1. a Si dangling bond (backed by two Si and one O) near the interface of Al2O3/SiO2 on Si(001), 0.5 Å into the Si from interface 1, the upper (001) face of Si against SiO2, total charge 0, reaction: Si• + H2 → Si-H + H: HISS (remark: one path at one site in one model; the released atom ends up bonded, not free; the same calculation in HSE06 missed its lab check) energy of the initial state relative to the neutral dangling bond alone and H2 in the gas 0.20 eV, energy of the transition state relative to the neutral dangling bond alone and H2 in the gas 1.06 eV, energy of the final state relative to the neutral dangling bond alone and H2 in the gas 0.33 eV
2. a Si dangling bond (backed by two Si and one O) near the interface of SiO2 on Si(001) under 1.5% biaxial compression, 0.7 Å into the Si from interface 2, total charge 0, reaction: Si• + H2 → Si-H + H: r2SCAN+rVV10 (remark: one path at one site in one model; the released atom ends up bonded, not free; the same calculation in HSE06 missed its lab check) energy of the initial state relative to the neutral dangling bond alone and H2 in the gas 0.45 eV, energy of the transition state relative to the neutral dangling bond alone and H2 in the gas 0.84 eV, energy of the final state relative to the neutral dangling bond alone and H2 in the gas 0.43 eV